Computed values

DFT-PBEsol run on a 5-atom Sb cluster on monolayer h-BN, lowest form found, unreacted with the surface (remark: the same calculation in r2SCAN+rVV10 missed its lab check; a cluster changed between flat and heaped in this method) finished: Eb/n relative to isolated adatoms (positive = attractive) = 2.44 eV, binding energy of one atom to the rest of the adsorbed cluster, relative to an isolated adatom (positive if bound) = 1.77 eV, per-atom atomization energy of the supported cluster, to free atoms and the bare surface = 2.49 eV, energy required to break up into separate 3- and 2-atom clusters on the surface = 2.57 eV
DFT-PBEsol run on a 5-atom W cluster on bare α-Al2O3(0001), lowest form found, unreacted with the surface (remark: the same calculation in r2SCAN+rVV10 missed its lab check) finished: Eb/n relative to isolated adatoms (positive = attractive) = 3.50 eV, binding energy of one atom to the rest of the adsorbed cluster, relative to an isolated adatom (positive if bound) = 4.27 eV, energy per atom above the bulk-metal reference = 3.10 eV, per-atom atomization energy of the supported cluster, to free atoms and the bare surface = 6.05 eV, energy required to break up into separate 3- and 2-atom clusters on the surface = 5.22 eV
DFT-PBEsol run on Bi_2 supported on Si(100)(2×1)-H, two H per dimer (one on each dimer atom), lowest form found, unreacted with the surface (remark: the same calculation in r2SCAN+rVV10 missed its lab check; rests on an intact structure that is metastable against reacting with the surface) finished: Eb/n relative to isolated adatoms (positive = attractive) = 1.23 eV, binding energy of one atom to the rest of the adsorbed cluster, relative to an isolated adatom (positive if bound) = 2.45 eV
RPBE run on Sb ad-cluster of 4 atoms on Ru(0001), lowest form found, unreacted with the surface (remark: the same calculation in r2SCAN+rVV10 missed its lab check; a larger cell may hold a lower, longer shape) finished: Eb/n relative to isolated adatoms (positive = attractive) = 0.01 eV, binding energy of one atom to the rest of the adsorbed cluster, relative to an isolated adatom (positive if bound) = -0.08 eV, per-atom atomization energy of the supported cluster, to free atoms and the bare surface = 3.93 eV, energy required to break up into separate 2- and 2-atom clusters on the surface = -0.07 eV
RPBE run on Cu 3-atom cluster supported on TiN(111) with a complete O layer occupying the next layer of N sites, lowest form found, unreacted with the surface (remark: the same calculation in r2SCAN+rVV10 missed its lab check; an idealized termination) finished: Eb/n relative to isolated adatoms (positive = attractive) = 0.74 eV, binding energy of one atom to the rest of the adsorbed cluster, relative to an isolated adatom (positive if bound) = 1.68 eV, energy per atom above the bulk-metal reference = 1.22 eV, per-atom atomization energy of the supported cluster, to free atoms and the bare surface = 1.82 eV
r2SCAN+rVV10 run on Ag_3 on low-temperature (α) cristobalite SiO2(101), 4.9 F·nm⁻², lowest form found, unreacted with the surface (remark: this method missed its lab check) finished: Eb/n relative to isolated adatoms (positive = attractive) = 0.92 eV, binding energy of one atom to the rest of the adsorbed cluster, relative to an isolated adatom (positive if bound) = 0.97 eV, energy per atom above the bulk-metal reference = 2.01 eV, per-atom atomization energy of the supported cluster, to free atoms and the bare surface = 1.16 eV
DFT-PBEsol run on Ni6 on S-deficient monolayer MoS2 (freestanding, one S vacancy per 16 top S sites), lowest form found, unreacted with the surface (remark: the same calculation in r2SCAN+rVV10 missed its lab check; each separated part has a vacancy of its own; the flat form isn't level) finished: Eb/n relative to isolated adatoms (positive = attractive) = -0.43 eV, energy required to break up into separate 4- and 2-atom clusters on the surface = -0.38 eV, energy required to break up into separate 3- and 3-atom clusters on the surface = -1.31 eV
DFT-PBEsol run on 3-atom ruthenium cluster on the bare (0001) face of β-Si3N4, lowest form found, unreacted with the surface (remark: the same calculation in r2SCAN+rVV10 missed its lab check; the surface is metastable, as it has a lower form) finished: Eb/n relative to isolated adatoms (positive = attractive) = 0.43 eV, binding energy of one atom to the rest of the adsorbed cluster, relative to an isolated adatom (positive if bound) = 0.77 eV, energy per atom above the bulk-metal reference = 1.21 eV, per-atom atomization energy of the supported cluster, to free atoms and the bare surface = 6.56 eV
r2SCAN+rVV10 run on Al_4/GaAs(110) (clean surface), lowest form found, unreacted with the surface (remark: this method missed its lab check; the flat form isn't level) finished: Eb/n relative to isolated adatoms (positive = attractive) = 0.68 eV, energy per atom above the bulk-metal reference = 0.76 eV, per-atom atomization energy of the supported cluster, to free atoms and the bare surface = 2.98 eV, energy required to break up into separate 2- and 2-atom clusters on the surface = 1.57 eV
DFT-PBEsol run on a 4-atom Ta cluster on bare θ-TaN(0001), ending in Ta, lowest form found, unreacted with the surface (remark: the same calculation in r2SCAN+rVV10 missed its lab check) finished: Eb/n relative to isolated adatoms (positive = attractive) = 0.83 eV, binding energy of one atom to the rest of the adsorbed cluster, relative to an isolated adatom (positive if bound) = 1.10 eV, energy per atom above the bulk-metal reference = 0.75 eV, per-atom atomization energy of the supported cluster, to free atoms and the bare surface = 8.18 eV, energy required to break up into separate 2- and 2-atom clusters on the surface = 1.00 eV
DFT-PBEsol run on Rh_2/RuO2(110) (clean surface), lowest form found, unreacted with the surface (remark: the same calculation in r2SCAN+rVV10 missed its lab check; includes a change of the slab's own moment; the slab's magnetism may be an artefact) finished: Eb/n relative to isolated adatoms (positive = attractive) = 0.58 eV, binding energy of one atom to the rest of the adsorbed cluster, relative to an isolated adatom (positive if bound) = 1.16 eV
r2SCAN+rVV10 run on W ad-cluster of 3 atoms on Ta(110), lowest form found, unreacted with the surface (remark: this method missed its lab check) finished: Eb/n relative to isolated adatoms (positive = attractive) = 0.47 eV, binding energy of one atom to the rest of the adsorbed cluster, relative to an isolated adatom (positive if bound) = 0.92 eV, energy per atom above the bulk-metal reference = 1.39 eV, per-atom atomization energy of the supported cluster, to free atoms and the bare surface = 6.96 eV
r2SCAN+rVV10 run on adsorbed nickel cluster of 6 atoms on single-layer WSe2, lowest form found, unreacted with the surface (remark: this method missed its lab check) finished: Eb/n relative to isolated adatoms (positive = attractive) = 0.37 eV, energy per atom above the bulk-metal reference = 1.89 eV, per-atom atomization energy of the supported cluster, to free atoms and the bare surface = 2.96 eV
rev-vdW-DF2 run on adsorbed nickel cluster of 2 atoms on single-layer WS2, lowest form found, unreacted with the surface (remark: the same calculation in r2SCAN+rVV10 missed its lab check) finished: Eb/n relative to isolated adatoms (positive = attractive) = 0.04 eV, binding energy of one atom to the rest of the adsorbed cluster, relative to an isolated adatom (positive if bound) = 0.09 eV, energy per atom above the bulk-metal reference = 1.66 eV
r2SCAN+rVV10 run on W_5/MgO(100) (clean surface), lowest form found, unreacted with the surface (remark: this method missed its lab check) finished: Eb/n relative to isolated adatoms (positive = attractive) = 3.34 eV, binding energy of one atom to the rest of the adsorbed cluster, relative to an isolated adatom (positive if bound) = 4.82 eV, energy per atom above the bulk-metal reference = 3.64 eV, per-atom atomization energy of the supported cluster, to free atoms and the bare surface = 4.72 eV, energy required to break up into separate 3- and 2-atom clusters on the surface = 5.74 eV
r2SCAN+rVV10 run on Ru_3/TiC(100) (clean surface), lowest form found, unreacted with the surface (remark: this method missed its lab check; rests on an intact structure that is metastable against reacting with the surface) finished: Eb/n relative to isolated adatoms (positive = attractive) = 0.47 eV, binding energy of one atom to the rest of the adsorbed cluster, relative to an isolated adatom (positive if bound) = 0.64 eV, energy per atom above the bulk-metal reference = 1.90 eV, per-atom atomization energy of the supported cluster, to free atoms and the bare surface = 4.77 eV